Calculated properties

PET-MAD-S 1.6 (machine-learned potential) run on HfTeF2 (space group P4/mmm), -2% biaxial strain in the (001) plane finished: lowest zone-centre optic mode frequency (negative when imaginary) = -45.21 1/cm
DFT-PBEsol run on CdZn3S4 (space group P3m1) finished: heat of formation = -0.74 eV per atom
DFT-PBE run on tetragonal ordered Hf₀.₂₅Zr₀.₇₅Se₂ (space group I4̄2m, no. 121) finished: V/N = 24.7 A^3/atom
PBE+D3(BJ) run on trigonal ordered W₀.₂₅Mo₀.₇₅S₀.₇₅Se₁.₂₅ (space group P3m1, no. 156), -2.4% biaxial strain in the (0001) plane finished: strain along the (0001) plane normal = 0.936 %
WC run on trigonal Zr₄Al₂CN (space group P312, no. 149) finished: calculated VBM–CBM gap = 0.00 eV
DFT-PBEsol run on NaBiOTe (space group P4/nmm) finished: heat of formation = -0.79 eV per atom
DFT-PBEsol run on rhombohedral ordered CoGe₀.₂₅Si₀.₇₅ (space group R3, no. 146), +1.5% uniaxial strain along [0001], other dimensions held (remark: without LO-TO splitting) finished: ω_max(Γ) = 420 1/cm
DFT-PBE run on orthorhombic ordered Sn₀.₅Si₀.₂₅Ge₀.₂₅O₂ (space group Immm, no. 71) finished: lowest zone-centre optic mode frequency (negative when imaginary) = 99.17 1/cm